Computed values

We ran r2SCAN on the (10-10) surface of Ni3Sn (P63/mmc) (ending in NiSn over 2 Ni) and found that its displacement of surface nickel atoms away from the middle of the slab is -0.20 Å and its displacement of surface tin atoms away from the middle of the slab is 0.04 Å.
When K at the Ba position in 2H-barium nickelate (under the most favorable growth conditions for the defect) is calculated with r2SCAN with HSE06 band edges (remark: further charges may be stable), the formation energy (charge +1, Fermi level at VBM) is 1.68 eV and the formation energy (charge -1, Fermi level at VBM) is 2.48 eV.
We ran r2SCAN on the (10-11) surface of Sr2H3I (P-3m1) (ending in half a plane of H over H and Sr2I) and found that its surface energy per unit area is 0.3 J/m2.
When the (210) surface of Zr3TaC4 (Pm-3m) (ending in ZrTaC2 over Zr2C2 and, on the other side, ending in Zr2C2 over ZrTaC2) is calculated with r2SCAN, the surface energy averaged over both terminations is 2.49 J/m2 and the mean direction-averaged surface stress (tensile positive) is 1.2 N/m.
When the (101) surface of Bi4Nb2O11 (P-1) (ending in 2 O (out of BiO2) over Bi (out of BiO2) and Bi) is calculated with r2SCAN, the mean in-plane tensile surface stress is 0.6 N/m.
When the (11-1) surface of LuMoO4 (C2/c) (ending in half a plane of O over Mo) is calculated with r2SCAN+U, the displacement of surface oxygen atoms away from the middle of the slab is 0.68 Å.
When interstitial O in pyrochlore lanthanum zirconate is calculated with r2SCAN with HSE06 band edges, the (0/-2) defect level above the top of the valence band is 1.24 eV and the (0/-2) defect level below the bottom of the conduction band is 4.37 eV.
We ran HSE06 on Au on Ga's site in β-Ga2O3 (C2/m) (site 4i at 0.34 0 0.19) and found that its no-phonon line energy for electron trapping by the defect in charge state +1 is 2.20 eV, its E_rel (e⁻ capture at q = +1) is 1.24 eV, its avg. phonon energy (e⁻ capture at q = +1) is 63 meV, its Huang–Rhys factor S (lower bound, electron capture, q = +1) is 19.5, its classical energy barrier to non-radiative electron capture by the defect in charge state +1 is 0.19 eV and its luminescence peak if a centre of charge +1 captures an electron radiatively is 0.96 eV.
When Mg at the Sc position in scandium aluminum carbide (ScAl₃C₃) (P6₃/mmc) is calculated with DD-RSH-CAM, the (0/-1) defect level above the top of the valence band is 0.00 eV and the (0/-1) defect level below the bottom of the conduction band is 0.77 eV.
When a neutral vanadium vacancy defect in palmierite-type strontium orthovanadate (V-rich) is calculated with r2SCAN, the unrelaxed defect formation energy is 17.27 eV and the variation of the total magnetic moment is 1 μB.
When a self-trapped electron in NbOF3 (Cmcm) is calculated with r2SCAN+rVV10, the trapping energy E_trap is 0.10 eV, the energy level below the conduction band minimum is 0.77 eV and the strain energy of the distorted lattice is 0.67 eV.
When Cuᵢ diffusion in Cu-Ag compound Cu₇Ag (Fm3̄m) (path: the easiest) is calculated with r2SCAN on a learned potential's paths, the migration energy is 0.11 eV.